Simulation summary

formula  space group  functional  result
Ba2CuInO3Te  P4/nmm  HSE06  theoretical minimum vertical gap between the valence and conduction bands 0.74 eV; theoretical E_gap with SO coupling 0.51 eV; crystallographic density Dx 6.67 g/cm^3; energy relative to competing phases -16 meV atom⁻¹
CaPd2Sn  P63/mmc  r2SCAN  volume 21 Å³/atom